Simulation summary

WC run on IrMn2Ge (space group P4/mmm) (remark: doubtful: the result may owe much to the strain of another method's geometry) finished: density of states within about 0.2 eV of the Fermi level = 0.699 states/eV per atom, mean Fermi velocity = 2.665 10⁵ m/s, spin polarisation near the Fermi level = -23.00 %, largest spin moment on one atom = 2.652 μB
PBEsol run on Mg2Se3O (space group P21), on the lattice of Mg2S3O (remark: doubtful) finished: static dielectric constant = 17.4
r²SCAN run on Al5As4Sb (space group I-4m2), +0.5% uniaxial strain along [001] finished: energy relative to the unstrained cell = 0.140 meV/atom, uniaxial stress, positive in tension = 0.380 GPa
PET-OMAD-S (machine-learned potential) run on NbP2 (space group C2/m) finished: shear modulus (Hill average) = 89.24 GPa, Young's modulus (Hill average) = 222.3 GPa, Poisson's ratio (Hill average) = 0.246, longitudinal speed of sound in a polycrystal = 6.951 km/s, transverse speed of sound in a polycrystal = 4.035 km/s, elastic Debye temperature = 533.1 K